Calculated properties

* free-standing (101) slab of tetragonal (P42/nmc) HfO2 with 6 cation layers, indexed on a 3.6 × 3.6 × 5.2 Å cell, bare, doped with 1 Ce for Hf per 45 Å² cell, dopants in the middle layers: r²SCAN+rVV10 (remark: not checked against measurements) solution energy (taking up fluorite CeO2 and giving off monoclinic HfO2) 0.400 eV per Ce, absolute value of the change in the vacuum potential jump on dopant incorporation 0.01 eV